## HfZn8 (space group I4/mmm)
r²SCAN results
remark: elastically unstable
mass density: 8.65 g/cc

## isokite (CaMgPO$_{4}$F)
r²SCAN results
electron density-of-states effective mass: 0.51 m₀
conduction-band effective DOS at 300 K: 9.2e+18 cm^-3
energy distance from the lowest conduction band to the next: 0.92 eV
m$_{h}$*: 7.0 m₀
hole density-of-states effective mass: 13 m₀
300 K effective density of valence-band states N$_{V}$: 1.1e+21 cm^-3

## VMgO$_{3}$ (space group Pnma, orthorhombic)
r2SCAN+U results
net magnetic moment μ: 0.0 μ_B/atom

## Al$_{8}$Ni$_{4}$La (space group I4/mmm, tetragonal)
r²SCAN results
shear modulus G: 88.1 GPa
tensile modulus: 215 GPa
Poisson coefficient: 0.22
mass density: 5.13 g/cc
B: 128 GPa
universal elastic anisotropy index: 0.14

## Fe2Pt (space group C2/m)
r²SCAN results
J$_{s}$: 1.86 T
spin polarization at the Fermi level: -62 %

## AuPd$_{4}$Nb (space group C2/m, monoclinic)
r²SCAN results
C$_{abs}$/V of a small sphere in water (400–700 nm): 9.9 μm²/μm³
C$_{abs}$/V of a small sphere in water (700–1350 nm): 3.6 μm²/μm³

## Co$_{2}$GeAs (space group P2$_{1}$/c, monoclinic)
r²SCAN results
distance between the nearest cobalt and arsenic atoms: 2.29 angstrom
distance between the nearest cobalt and germanium atoms: 2.31 angstrom

## Ir$_{4}$Rh$_{3}$Fe$_{2}$ (space group C2/m, monoclinic)
r²SCAN results
worst-axis resistivity scaling figure of merit ρ$_{0}$ × λ: 21.4 ×10⁻¹⁶ Ω m²

## AgAu4Zn5 (space group P4/mmm)
r²SCAN results
reflectance at a wavelength of 450 nm: 63 %
reflectance at a wavelength of 550 nm: 65 %
reflectance at a wavelength of 633 nm: 72 %
reflectance at a wavelength of 650 nm: 76 %

## L21 InZrCu$_{2}$
r²SCAN results
In 5p PDOS per atom integrated over occupied states: 2.8
barycentre of the filled part of the In 5p band referenced to the Fermi energy: -3.47 eV

## NpTl$_{3}$Rb$_{2}$S$_{6}$ (space group C2/m, monoclinic)
r2SCAN+rVV10 shifted to the HSE06 gap results
RI (long-wavelength limit): 2.61
electronic contribution to the dielectric constant: 6.80
n(589 nm): 3.26
long-wavelength birefringence: 0.321
birefringence at 589 nm: 0.749
photon energy hν at the 1 per micron onset of direct absorption: 2.15 eV

## PtSc$_{3}$O (space group Cmcm, orthorhombic)
r²SCAN results
44 component of the elastic stiffness tensor in Voigt notation: 54.1 GPa
55 component of the elastic stiffness tensor in Voigt notation: 74.8 GPa
66 component of the elastic stiffness tensor in Voigt notation: 72.4 GPa